Simulation summary

| formula | symmetry | system | observed | theory | remark | result |
|---|---|---|---|---|---|---|
| CaAlGaSe4 | Ama2 | - | - | MACE-MPA-0 (machine-learned potential) | - | atomic volume 26.2 Å^3/atom |
| Ba2OsBiO6 | R-3 | at 6 GPa | - | DFT (PBEsol) | not the ground state | wavenumber of the lowest-lying optical phonon at the Brillouin zone centre (negative if imaginary) 50.13 1/cm |
| Ta5Al | Cmmm | - | - | EAM (force field) | doubtful: it relaxed to a cell whose proportions differ from the given one's by over 8% | atomic volume 18.2 Å^3/atom |
| Zn2PBr | I-42d | - | - | PBEsol+U | - | average ε∞ 6.268; zero-frequency electronic refractive index (directional average) 2.504; birefringence n∥ − n⊥ relative to the optic axis 0.041 |
| Cd4ZnS5 | I-4m2 | - | - | PET-OMAD-S (machine-learned potential) | - | formation energy -0.66 eV atom⁻¹ |
| Ga4NPSbAs | I-4 | - | - | PET-OMat-S (machine-learned potential) | - | G_VRH 47.47 GPa; polycrystalline Young's modulus (Hill) 117.6 GPa; C11 123.0 GPa; C12 49.71 GPa; C13 54.39 GPa; C33 111.2 GPa |
| SrCu2 | Fd-3m | - | - | optB86b-vdW | - | atomic volume 19.3 Å^3/atom |
| δ′-NbN | - | - | NbN (phase not stated): formation enthalpy = -56.2 kcal/mol (298 K) | r2SCAN meta-GGA | - | formation energy -1.31 eV atom⁻¹ |
| InGa4As3Sb2 | R3m | - | - | r2SCAN meta-GGA | - | unit-cell parameter a 4.206 angstrom; c-axis lattice parameter 51.56 angstrom; density 5.434 g cm⁻³; mean nearest-neighbour (NN) spacing 2.532 angstrom |
| AuZn | P-6m2 | on the lattice of AuAl | - | WC | doubtful | mean carrier speed at the Fermi energy 9.526 10⁵ m/s |
| CdZrZn2 | P4/mmm | on the lattice of MgZrZn2 | - | r2SCAN meta-GGA | - | basal-plane ρλ 12.28 10⁻¹⁶ Ω m²; (ρλ)_c 13.34 10⁻¹⁶ Ω m² |
| LaCuGa6 | P4/mmm | on the lattice of LaAgGa6 | - | DFT (PBEsol) | - | density of states within about 0.2 eV of the Fermi energy 0.246 states/eV per atom |